1. BeO (P4_2/mnm): PBEsol shear modulus (Hill average) 128.4 GPa, Young's modulus (Hill average) 318.4 GPa, elastic constant C11 330.5 GPa, elastic constant C12 135.3 GPa, elastic constant C13 115.3 GPa; vs experiment: BeO (wurtzite, P63mc): shear modulus 165.33 GPa (298 K, Hill average from single-crystal constants, ultrasonic pulse), Young's modulus 310 GPa (ceramic, 298 K)
2. PtCuPS2 (Cmc2_1): PET-OMAD-S (machine-learned potential) shear modulus (Hill average) 53.77 GPa, Young's modulus (Hill average) 141.3 GPa, Poisson's ratio (Hill average) 0.314, longitudinal speed of sound in a polycrystal 5.237 km/s, transverse speed of sound in a polycrystal 2.726 km/s, elastic Debye temperature 358.7 K
3. Cs2LiOCl (P4/mmm): PBEsol shear modulus (Hill average) 13.78 GPa, Young's modulus (Hill average) 35.19 GPa, elastic constant C11 52.92 GPa, elastic constant C12 14.22 GPa, elastic constant C13 6.92 GPa
4. YZnGa2 (P4/mmm): SevenNet-0 (machine-learned potential) shear modulus (Hill average) 26.03 GPa, Young's modulus (Hill average) 68.55 GPa, elastic constant C11 84.15 GPa, elastic constant C12 53.31 GPa, elastic constant C13 48.85 GPa, elastic constant C33 90.84 GPa
5. Hg4LaCd (P4/mmm): PET-OMAD-S (machine-learned potential) shear modulus (Hill average) 6.19 GPa, Young's modulus (Hill average) 17.84 GPa, elastic constant C11 50.75 GPa, elastic constant C12 47.28 GPa, elastic constant C13 50.61 GPa, elastic constant C33 83.99 GPa
6. CsRb2InI6 (R3): PBEsol shear modulus (Hill average) 2.77 GPa, Young's modulus (Hill average) 7.56 GPa, elastic constant C11 16.15 GPa, elastic constant C12 10.93 GPa, elastic constant C13 7.92 GPa
7. CdP2 (I4122): PBEsol shear modulus (Hill average) 28.12 GPa, Young's modulus (Hill average) 72.02 GPa, elastic constant C11 65.17 GPa, elastic constant C12 46.33 GPa, elastic constant C13 41.32 GPa, elastic constant C33 116.2 GPa
8. CdSnCl6 (R-3): LDA shear modulus (Hill average) 18.05 GPa, Young's modulus (Hill average) 46.89 GPa, elastic constant C11 60.19 GPa, elastic constant C12 25.03 GPa, elastic constant C13 28.60 GPa
9. NbNi (P4/mmm): PET-OMat-S (machine-learned potential) shear modulus (Hill average) 52.33 GPa, Young's modulus (Hill average) 143.0 GPa, elastic constant C11 311.0 GPa, elastic constant C12 103.9 GPa, elastic constant C13 124.3 GPa, elastic constant C33 277.4 GPa; vs experiment: NbNi (amorphous): Young's modulus 132 GPa (298 K)
10. ordered MgSe0.75Te0.25 (R3m): PET-OMat-S (machine-learned potential) shear modulus (Hill average) 14.46 GPa, Young's modulus (Hill average) 38.78 GPa, elastic constant C11 64.02 GPa, elastic constant C12 30.68 GPa, elastic constant C13 26.81 GPa, elastic constant C33 69.67 GPa
11. Cd2Hg2Se3Te (Pm): Stillinger-Weber (force field) shear modulus (Hill average) 22.31 GPa, Young's modulus (Hill average) 58.21 GPa, Poisson's ratio (Hill average) 0.305, longitudinal speed of sound in a polycrystal 3.361 km/s, transverse speed of sound in a polycrystal 1.782 km/s, elastic Debye temperature 192.4 K
12. Sc2C (Fd-3m): PET-OMAD-S (machine-learned potential) shear modulus (Hill average) 41.05 GPa, Young's modulus (Hill average) 104.2 GPa, elastic constant C11 111.8 GPa, elastic constant C12 56.86 GPa, elastic constant C44 53.75 GPa, Poisson's ratio (Hill average) 0.269